With r2SCAN meta-GGA, we obtain for Ca2InSbO6 (space group R3) a formation enthalpy of -2.5 eV per atom.
With DFT (PBEsol), we obtain for GdYIn2Al4 (space group P4/mmm) a formation enthalpy of -0.4 eV per atom.